Calculated properties

Formula, Symmetry, System, Functional, Remark, Result, observed
tetragonal As2 K1 Mg2 Rb1, P4mm, -, DFT-r2SCAN, -, conduction-band effective mass 0.17 m₀, -
trigonal C1 Ge1 Si6, P3m1, -, DFT-PBEsol, without LO-TO splitting, maximum zone-center phonon frequency (no LO-TO splitting) 631 cm^-1, -
hexagonal Ca1 I1 N1 Sr1, P6₃mc, -, DFT-r2SCAN, -, lowest optical phonon frequency at Γ (imaginary shown as negative) 49.34 cm^-1; orientation-averaged phonon thermal conductivity at 300 K 2.926 W/m-K; lattice thermal conductivity perpendicular to the c axis at 300 K 3.312 W/m-K; lattice thermal conductivity κ_L along c at 300 K 2.156 W/m-K; direction-averaged lattice contribution to the thermal conductivity at 300 K with every element isotopically pure 2.931 W/m-K, -
SrAl2S4, I422, on the lattice of BaAl2S4, SG4, -, lowest optical phonon frequency at Γ (imaginary shown as negative) 55.57 cm^-1, -
RbNaMg2As2, P4mm, -, r²SCAN+D4, -, cell volume per atom 26.7 Å^3/atom, -
cubic As1 Cu1 Rh1, F4̄3m, -, AM05, -, lowest optical phonon frequency at Γ (imaginary shown as negative) 163.4 cm^-1, -
CeOsSi3, I4mm, -, DFT-PBEsol, -, lowest optical phonon frequency at Γ (imaginary shown as negative) 109.0 cm^-1, -
trigonal Al1 Mo2 N4 W1, P3m1, -, PET-OMAD-S (machine-learned potential), -, formation energy from the elements -0.54 eV atom⁻¹, -
SrSb, P63/mmc, -, DFT-PBEsol, without LO-TO splitting, maximum zone-center phonon frequency (no LO-TO splitting) 137 cm^-1, -
2-MnP4, P-1, -, DFT-r2SCAN, -, theoretical bandgap 0.64 eV, "MnP4 (monoclinic 8-layer (8L), C2/c): band gap = 0.28 eV (single crystal, thermal gap, twice the resistivity activation energy, resistivity vs temperature)"
cubic Al1 Nb1 O6 Pb2, Fm3̄m, -, DFT-PBEsol, -, B_0 185 GPa, -
triclinic thionyl fluoride, P1, -, PET-OMat-S+D3(BJ) (machine-learned potential), without LO-TO splitting, maximum zone-center phonon frequency (no LO-TO splitting) 1236 cm^-1, -
orthorhombic Hf3 Sn2 Ti1 Zr2, Fmmm, -, DFT-PBEsol, -, formation energy from the elements -0.33 eV atom⁻¹, -
monoclinic As2 Ba1 Ca1 Mg2 P2 Sr2, Cm, -, r²SCAN+D3(BJ), -, theoretical bandgap 1.44 eV, -
tetragonal Hf1 Ru2 Sb2, I4/mmm, -, DFT (LDA), -, lowest optical phonon frequency at Γ (imaginary shown as negative) 30.13 cm^-1, -
InAl2BSb4, Amm2, -, DFT-r2SCAN, -, cell volume per atom 27.9 Å^3/atom, -
TiVC2, R-3m, -, DFT (LDA), -, cell volume per atom 9.1 Å^3/atom, -
Ti3Ru, Fm-3m, -, BEEF-vdW, -, magnetic moment 0.60 Bohr magnetons per atom, -
cubic ReO3, Pm-3m, -, DFT-PBEsol, -, electron-phonon resistivity at 300 K 5.2 μΩ-cm, resistivity = 10 μΩ cm (300 K)
tetragonal Co3 Ga4 Mn1, P4/mmm, +2% uniaxial strain along [001], DFT-r2SCAN, -, cell volume per atom 12.1 Å^3/atom, -
Ca2AuCu3, Cm, -, DFT-PBEsol, -, "density of electronic states g(E) within roughly 0.2 eV on either side of the Fermi level 0.370 states/eV per atom; polycrystalline shear modulus in the Voigt-Reuss-Hill approximation 28.13 GPa; polycrystalline Young's modulus (Hill) 74.65 GPa; Drude ħω_p (rms average over x, y and z) 4.908 eV; ⟨ρλ⟩ (orientational average) 14.56 10⁻¹⁶ Ω m²; ν (Hill average) 0.327", -
NbTaAl, Imma, -, HSEsol, -, density of electronic states g(E) within roughly 0.2 eV on either side of the Fermi level 0.507 states/eV per atom, -
Ag2Al2SSe3, C2, -, DFT (LDA), -, B_0 59 GPa, -
hexagonal Ta1 Zn3, P6̄m2, on the lattice of TaAu3, DFT-PBEsol, -, "ρ_ab (phonon-limited, 300 K) 30.00 μΩ-cm; ρ_c (phonon-limited, 300 K) 77.37 μΩ-cm; electron-phonon interaction constant lambda 1.132; electron mean free path λ (300 K) 3.841 nm", -